Computed values

## carborundum (space group F$\bar{4}$3m), N_C substitutional defect in the C core of a pure-edge Lomer dislocation, Burgers vector 1/2⟨110⟩, line along ⟨110⟩, glide plane (001), core structure: 5/7 ring, one defect per 12.3 Å of line
r2SCAN results
remark: the crystal between the cell's cores is strongly sheared
distance between nitrogen and its closest atom in the bulk, charge +1: 1.91 Å
Löwdin atomic charge on N in the bulk (q = +1): -0.86 e